Formula  Symmetry  Method  Result
La₂Ag₂O₂TeSe  #99  r2SCAN shifted to the HSE06 gap  theoretical E_onset − Eg 0.09 eV; photon energy at which the direct absorption coefficient reaches 10 μm⁻¹ 2.94 eV; direct contribution to the absorption coefficient at 589 nm 0.83 per μm; ideal solar cell efficiency for a 0.5 μm thick absorber with direct absorption only 18.4 %
CsRb₂Bi₂Cl₉  #164  r2SCAN+rVV10  formation energy relative to the convex hull 26 meV atom⁻¹; cohesive energy of the solid 3.13 eV per atom; crystallographic density Dx 3.83 g cm⁻³; heat of formation with spin-orbit effects included -1.687 eV per atom
BaZr4N6  Cmcm  r2SCAN shifted to the HSE06 gap  long-wavelength limit of the optical refractive index n∞ 2.94; high-frequency dielectric constant 8.63; RI at 589 nm 3.28; long-wavelength refractive-index anisotropy 0.186; birefringence at a wavelength of 589 nm 0.307; photon energy at which the direct absorption coefficient reaches 1 μm⁻¹ 1.37 eV
SrInSn₄  #216  r²SCAN  real part of the dielectric constant at a wavelength of 633 nm -21; imaginary part of the dielectric function at 633 nm 22
bis(methylammonium) hexafluorosilicate  #58  r2SCAN+rVV10  minimum nitrogen–hydrogen bond distance d_min 1.03 Å; minimum hydrogen–carbon bond distance d_min 1.09 Å; minimum silicon–fluorine bond distance d_min 1.70 Å
LaY₃Pd₁₂  #123  r²SCAN  average volume per atom 17.5 Å^3/atom
C₅H₅CuN₃O₅  #62  r2SCAN+rVV10  magnetization M 0.00 μB per atom
Pd₄Ag₂Au₅  #2  r²SCAN  minimum silver–gold bond distance d_min 2.83 Å; minimum palladium–gold bond distance d_min 2.83 Å